Simulation summary

[r2SCAN] Ba(N3)Cl in P21/m: K_0 = 39 GPa
[r2SCAN] NbV2O6 in P42/mnm: K_0 = 239 GPa
[r2SCAN] CaAgAsO4 in Cmcm: K_0 = 96 GPa
[r2SCAN] YCo2Zn10 in Fmmm: K_0 = 106 GPa
[r2SCAN] ThCo2H6 in P6/mmm: K_0 = 131 GPa
[r2SCAN+rVV10] CdSnSbP in Cc: K_0 = 55 GPa
[r2SCAN] Y2HfO5 in Cmcm: K_0 = 153 GPa
[r2SCAN] scheelite-type KTcO4 in I41/a: K_0 = 25 GPa
[r2SCAN] K2Ag3Pb2O6 in P-31m: K_0 = 82 GPa
[r2SCAN] CaSnN2 in P-4m2, no spin: K_0 = 115 GPa
[r2SCAN] HoFe5Al7 in Imm2: K_0 = 122 GPa
[r2SCAN] KPrSiS4 in P21: K_0 = 24 GPa
[r2SCAN] V5B6 in Cmmm: K_0 = 291 GPa
[r2SCAN] Co5Ni in P-62m: K_0 = 229 GPa
[r2SCAN] ScTiGe in I4/mmm, no spin: K_0 = 102 GPa
[r2SCAN+U] Sr5Mn5O13 in P4/m: K_0 = 134 GPa
[r2SCAN] CdIn2GeAs4 in I-42m: K_0 = 59 GPa
[r2SCAN] Tb5GeSi2 in I4/mcm: K_0 = 66 GPa
[r2SCAN] Fe4Ti2O9 in P1: K_0 = 198 GPa
[r2SCAN] Y3GeSe2 in Immm: K_0 = 76 GPa
[r2SCAN] Sc5AlSe4 in I4/m: K_0 = 79 GPa
[r2SCAN] cubic perovskite RbSrCl3: K_0 = 23 GPa
[r2SCAN] Mn3FeGe2 in Amm2: K_0 = 97 GPa
[r2SCAN] L10 CoPt in P4/mmm: K_0 = 230 GPa